## C6NbTi5 (space group P-3m1, no. 164)
r²SCAN results
density: 5.414 g/cm³
mean distance to the nearest neighbour: 2.171 Å
lattice constant a: 3.083 Å
lattice constant c: 15.07 Å
mean distance from the Nb site to its 6 nearest neighbours: 2.207 Å

## P2Rb4Sn (space group R-3m, no. 166)
r²SCAN+SOC results
density of states within about 0.2 eV of the Fermi level: 1.142 states/eV per atom